Q: What does r2SCAN give for a thin (001)-oriented layer of IrPt (about 8 Å thick, with Ni for the outermost Ir)?
A: The D(E) averaged from about 0.2 eV below to about 0.2 eV above EF is 1.465 states/eV per atom.

Q: What does r2SCAN give for a neutral Pd vacancy (site 3 of 4) in BiCu2Pd9 [P4/mmm, no. 123] (24-atom cell, from the pure elements)?
A: The ΔEf is 1.15 eV.

Task: estimate the PBEsol result for the (110) Au2La surface [Imma, no. 74] (5.9 Å film).
Answer: D(E) averaged from about 0.2 eV below to about 0.2 eV above EF 0.801 states/eV per atom

Q: What does HSE06 give for PdSc2Zr [P4/mmm, no. 123] (remark: doubtful: it includes the strain energy of another functional's geometry)?
A: The heat of formation is -0.50 eV per atom.

Q: What does vdW-DF-cx give for neutral In on the Au site in AuBa2InO4 [P4/mmm, no. 123] (32-atom cell, from the pure elements) (remark: doubtful: it includes the strain energy of another functional's geometry)?
A: The ΔEf is 0.61 eV.

Q: What does LDA give for Cu substituting for Mg in MgHgO2 [R-3m] (1 in 13) (remark: doubtful: it includes the strain energy of another functional's geometry)?
A: The energy of substitution is 5.33 eV.

Q: What does PBEsol give for Pb at the Si position in 2H-silicon carbide (4.17% Pb)?
A: The calculated widest gap in the density of states around EF is 2.165 eV and the calculated gap between the highest occupied and lowest unoccupied levels is 2.165 eV.
When undoped SiC (2H, P63mc) is measured, the band gap is 3.2 eV.

Q: What does r²SCAN+rVV10 give for the (100) SbSiV surface [P4/nmm, no. 129] (3.5 Å film)?
A: The ionization potential is 4.60 eV.